* AuSn2Sb [R3m], (11-20) surface, 4.1 Å film: DFT (PBEsol) DOS near E_F (about ±0.2 eV) 0.512 states/eV per atom
* RuPtNiAl3 [P4mm, #99], (110) surface plane, 8.6 Å film: DFT (PBEsol) work function 4.88 eV
* KLiRhF6 [P312, #149]: DFT (PBEsol) lowest q = 0 optical phonon frequency ν_opt (minus sign if imaginary) 83.02 1/cm
* Ga3NP2 [I-4m2, #119]: HSE06 hybrid DFT threshold energy for strong absorption (10 per micrometer) 2.686 eV, R at 589 nm 26.81 %, real refractive index (589 nm) 3.139, extinction coefficient k at 589 nm 0.159, real refractive index (193 nm) 2.606, extinction coefficient k at 193 nm 2.883
* Ti2Ni [Fd-3m], Lu substituting for Ti (14-fold site), 1 in 16: N12 (remark: doubtful: it includes the strain energy of another functional's geometry) ΔE_sub 0.40 eV
* LiAgGa2Se4 [I-4, #82], neutral vacancy on the gallium sublattice (site 2 of 2), 32-atom cell, from the pure elements: r2SCAN+D3(BJ) (remark: doubtful: it includes the strain energy of another functional's geometry) defect formation enthalpy ΔH_f 4.67 eV
* monoclinic ZrO2 [P21/c], Ga substituting for Zr, 1 in 8: DFT (PBEsol) ΔE_sub 7.68 eV
* InSb3STe5 [Cm, #8]: rVV10 formation enthalpy -0.18 eV atom⁻¹
* MoOBr4 [I4, #79], fluorine dopant on an oxygen site, 1 in 5: r2SCAN+rVV10 cell parameter a 8.930 angstrom, unit-cell edge length c 3.865 angstrom, mean separation between the doped site and its nearest neighbour (NN) 2.019 angstrom, relative variation of the volume per atom -0.695 %
* RuAl2 [Fddd], Nb substituting for Ru, 1 in 8: HSE12 (remark: doubtful: the moment doesn't fit the electron count, so bands are partly filled on this k-mesh) computed HOMO-LUMO energy gap ΔE_HL 0.000 eV, total magnetic moment per cell 2.75 μB, maximum atom-resolved spin moment 1.157 μB
* In7P6As [Cm, #8], antimony dopant on a phosphorus site (site 6 of 6), 8.33% Sb: r2SCAN meta-GGA computed largest E_g near the Fermi energy 0.707 eV, computed HOMO-LUMO energy gap ΔE_HL 0.707 eV
* ZrTiZn4Al10 [P-1]: DFT-LDA DOS near E_F (about ±0.4 eV) 0.336 states/eV per atom
* MnSn2O2Cl2 [C2/m]: SCAN+rVV10 (remark: not the ground state) maximum atom-resolved spin moment 4.491 μB
* Ta2Pt [I4/mcm, #140]: vdW-DF-cx DOS near E_F (about ±0.4 eV) 0.752 states/eV per atom
* Bi2OS2 [C2/m, #12], freestanding sheet, 1 layer: DFT-LDA valence band maximum below the vacuum level 5.55 eV
* TiSSe, chlorine dopant on a sulfur site in a sheet, 1 in 12: DFT-LDA (remark: doubtful) work function 5.53 eV
* Cu2SnS3 [Cmc21, #36], (100) surface plane, 17.0 Å film: r2SCAN meta-GGA nearest-neighbor distance averaged over all atoms 2.285 angstrom, distance between the top and bottom atomic planes of the slab 15.59 angstrom, minimum nearest-neighbour distance 2.214 angstrom
* Nb5Ir4Rh [P4/mmm, #123], (101) surface plane, 11.2 Å film: SG4 (remark: doubtful: it includes the strain energy of another functional's geometry) surface energy 3.09 J/m²
* Y2TeS [P63/mmc, #194], nitrogen dopant on a sulfur site, 1 in 8: r2SCAN+SOC ΔE_sub 1.46 eV
* AgIn2PSe2 [I-4m2], (100) surface, 8.4 Å film: DFT (PBEsol) work function 4.65 eV
* palmierite-type Ba3Nb2O8, indium dopant on a niobium site, 1 in 4: HSE06 hybrid DFT (remark: doubtful: it includes the strain energy of another functional's geometry) ΔE_sub 10.62 eV
* Mg2IrAl3 [P63/mmc, #194], (10-10) surface plane, 9.1 Å film: HSE06 hybrid DFT work function 3.83 eV
* VS [Pnma, #62]: HSE06 hybrid DFT computed E_gap 0.00 eV
* AuAl [Pnma, #62], (100) surface plane, 15.5 Å film: HSE06 hybrid DFT (remark: doubtful: it includes the strain energy of another functional's geometry) surface energy 1.18 J/m²
* CaZnSbH [R3m, #160], (11-20) surface plane, 8.6 Å film: r2SCAN meta-GGA valence band maximum below the vacuum level 4.44 eV
* Zr2Ti2Se5Te3 [P1, #1], neutral vacancy on the titanium sublattice, 36-atom cell, from the pure elements: HSE06+D3(BJ) (remark: doubtful: it includes the strain energy of another functional's geometry) defect formation enthalpy ΔH_f 5.47 eV
* eta2-AlCu [C2/m, #12], indium dopant on a copper site (site 3 of 3), 1 in 15: r2SCAN meta-GGA DOS near E_F (about ±0.4 eV) 0.220 states/eV per atom
* Sc2Fe3Si [P63/mmc, #194], (10-10) surface plane, 12.7 Å film: HSE06 hybrid DFT (remark: doubtful: it includes the strain energy of another functional's geometry) surface energy 1.71 J/m²
* Sc2TiSnN [P4/mmm], Fe substituting for Sn, 12.5% Fe: r2SCAN+rVV10 (remark: doubtful) total magnetic moment per cell 1.838 μB
* GeSiCSn [Cm, #8], gallium dopant on a silicon site (site 3 of 3), 8.33% Ga: r2SCAN meta-GGA cell parameter a 18.81 angstrom, lattice parameter b 3.729 angstrom, unit-cell edge length c 6.511 angstrom, average distance from the impurity site to the 2 nearest atoms 2.036 angstrom, relative variation of the volume per atom 0.443 %
* GeS2 [I-42d], Sb substituting for Ge, 1 in 16: DFT (PBEsol) total magnetic moment per cell 1 μB, maximum atom-resolved spin moment 0.114 μB
* Hf3Ti2N5 [I4/mmm], Pb substituting for Hf (site 2 of 2), 1 in 15: GAM DOS near E_F (about ±0.4 eV) 0.408 states/eV per atom